DFT results

compound; symmetry; functional; result
Ge2LaNi; No. 63; r2SCAN; "ωp 4.19 eV; rms electron group velocity at EF 5.36 ×10⁵ m/s; ρ0 × λ 16.0 ×10⁻¹⁶ Ω m²; smallest intraband plasma frequency 3.24 eV; ħω_p (max) 4.64 eV; ρ0λ along the best axis 13.0 ×10⁻¹⁶ Ω m²"
CaO6SnTl2; No. 146; r2SCAN; ΔHf -1.62 eV atom⁻¹
lapieite (CuNiS3Sb); -; r2SCAN; "C11 65.6 GPa; C12 38.6 GPa; C13 40.6 GPa; C22 108 GPa; C23 39.9 GPa; C33 97.3 GPa"
CaAuCd; Pnma; r2SCAN; "CIE 1976 lightness 83; a* value -4; CIE 1976 b* coordinate -1; chroma C* 4"
Al3Au6Ca; No. 1; r2SCAN; "Bader partial charge averaged over Ca sites 1.46 e; Bader partial charge averaged over Au sites -1.17 e; Bader partial charge averaged over Al sites 1.86 e"
Sr4Ta2O9; P63/m; r2SCAN; "C11 182 GPa; C12 88.2 GPa; C13 59.0 GPa; C33 116 GPa; C44 42.8 GPa"
Al2Si4Ta3; No. 5; r2SCAN; "ε″ (interband, 0.5 eV) 28; ε″ (interband, 0.75 eV) 23; ε″ (interband, 1 eV) 27; ε″ (interband, 1.25 eV) 24; ε″ (interband, 1.5 eV) 20; ε″ (interband, 2 eV) 17"
Li8Na2O44U11W2; No. 2; r2SCAN; "U 6d orbital occupancy per atom 1.7; centroid of the occupied U 6d PDOS (E_VBM = 0) -3.55 eV; U 5f orbital occupancy per atom 2.5; centroid of the occupied U 5f PDOS (E_VBM = 0) -2.03 eV; W 5d orbital occupancy per atom 3.1; centroid of the occupied W 5d PDOS (E_VBM = 0) -4.52 eV"
Ag2F6Th; No. 71; r2SCAN; energy separation between the two highest valence bands 0.03 eV
BiSe3Y; No. 11; r²SCAN+rVV10; "mh* (5° from c*) 0.32 m_e; hole mass along the b-axis 1.2 m_e; m* of holes at 5° from the a-axis 1.8 m_e"
AcF7Ir; No. 4; HSE06; calculated lowest direct bandgap 2.24 eV
LaY2Bi2; P4/mbm; r²SCAN+rVV10; "modulus of elasticity in shear 37.7 GPa; elastic modulus (E) 93.0 GPa; negative ratio of transverse to axial strain 0.23; density 7.90 g/cm3; bulk modulus 58.1 GPa; AU 0.07"
Br3ClI3Nb3S; No. 156; r²SCAN+rVV10; "Nb 4d orbital occupancy per atom 4.0; centroid of the occupied Nb 4d PDOS (E_VBM = 0) -2.35 eV; S 3p orbital occupancy per atom 4.3; centroid of the occupied S 3p PDOS (E_VBM = 0) -3.26 eV; I 5p orbital occupancy per atom 5.2; centroid of the occupied I 5p PDOS (E_VBM = 0) -2.47 eV"
AgAuBi2Ca2; No. 6; r²SCAN+rVV10; "Ag 4d orbital occupancy per atom 9.9; silver 4d band centre (filled states only, Fermi level at zero) -5.73 eV; Au 5d orbital occupancy per atom 9.8; gold 5d band centre (filled states only, Fermi level at zero) -5.27 eV; Bi 6s orbital occupancy per atom 1.8; bismuth 6s band centre (filled states only, Fermi level at zero) -11.54 eV"
C3Hf2Mo; No. 164; r2SCAN; "unscreened intraband plasma energy 3.10 eV; lowest principal unscreened plasma frequency 3.01 eV; lowest-energy plasmon 22.72 eV; solar absorptivity of the opaque material 47 %; visible transmittance T_vis at a film thickness of 10 nm 30 %; width of the hyperbolic region 0.00 eV"
As2La3S; No. 71; r²SCAN+rVV10; ΔHf -2.08 eV atom⁻¹